{"compound": "SrTiF6", "space_group": "Fm-3m", "method": "DFT (r2SCAN)", "valence-band separation Ev1 − Ev2 [eV]": 0.00}
{"compound": "Ba2NbMoN5", "space_group": "Cmc21", "method": "DFT (r2SCAN)", "valence-band separation Ev1 − Ev2 [eV]": 0.12}
{"compound": "Na3CuH4", "space_group": "No. 31", "method": "DFT (r2SCAN)", "valence-band separation Ev1 − Ev2 [eV]": 0.17}
{"compound": "SrY2F8", "space_group": "No. 12", "method": "DFT (r2SCAN)", "valence-band separation Ev1 − Ev2 [eV]": 0.14}